Simulation summary

formula & symmetry & case & method & remark & isotropic hyperfine parameter a for zirconium-91 [MHz] \\
\hline
ordered Hf$_{0.5}$Zr$_{0.5}$O$_2$ & Pc, no. 7 & complex formed by H in an interstitial position and a substitutional Al impurity at the Zr site (H$_{i}$–Al$_{Zr}$), polar orthorhombic phase, Hf and Zr in alternate (001) planes, charge -1, spin 1/2, about C1 symmetry, nucleus: Zr with 7 O at 2.09 to 2.48 Å, with the most spin & PBEsol on HSE06 geometries & hardly checked against measurements for such a metal; this charge is never the stable one; much of the isotropic part may be the PAW potential's error; the isotropic part is numerically unsure by about 3 MHz; the orbital term is left out, and may be large; the isotropic part lacks core polarization & 44.8 \\
monoclinic ZrO2 & P21/c & vanadium (V, which isn't a vacancy) on Zr's site, charge 0, spin 1/2, about C1 symmetry, nucleus: Zr with 7 O at 2.04 to 2.29 Å, 3.15 Å from the atom with the most spin & DD-PBE0 on HSE06 geometries & hardly checked against measurements for such a metal; the isotropic part is numerically unsure by about 3 MHz; the isotropic part lacks core polarization & -16.1 \\
ZrSiO$_4$ & I4$_1$/amd, no. 141 & H in an interstitial position (H$_{i}$), charge 0, spin 1/2, about C1 symmetry, nucleus: Zr with 8 O at 2.16 to 2.34 Å and 1 H at 2.53 Å, with the most spin & r²SCAN on HSE06 geometries & hardly checked against measurements for such a metal; this charge is never the stable one; much of the isotropic part may be the PAW potential's error; the isotropic part is numerically unsure by about 3 MHz; the orbital term is left out, and may be large; the isotropic part lacks core polarization; in a test radical the isotropic part was over 25% off the all-electron value & 168 \\